| Formula | Functional | Remark | Upper-limit estimate of log10(k∞ / s⁻¹) at T = 200 °C | Upper-limit estimate of log10(k∞ / s⁻¹) at T = 300 °C | Upper-limit estimate of log10(k∞ / s⁻¹) at T = 400 °C |
|---|---|---|---|---|---|
| the gas-phase reaction HfH4 → HfH3 + H | a collision-limit estimate on ωB97M(2)//PBE0-D3(BJ) | not checked against measurements | -19.3 | -13.0 | -8.5 |
| gas-phase reaction Rh(allyl)(C2H4)2 → Rh(C2H4)2 + allyl | a collision-limit estimate on CCSD(T)//PBE0-D3(BJ) | not checked against measurements; the program warned about an electronic state | -11.8 | -6.3 | -2.5 |
| gas-phase reaction Mo(CO)5(PMe3) → Mo(CO)4(PMe3) + CO | a collision-limit estimate on ωB97M(2)//PBE0-D3(BJ) | not checked against measurements | -1.3 | 2.0 | 4.3 |
| gas-phase reaction FeCl3 → FeCl2 + Cl | a collision-limit estimate on PBE0-D3(BJ) | not checked against measurements | -9.9 | -5.4 | -2.2 |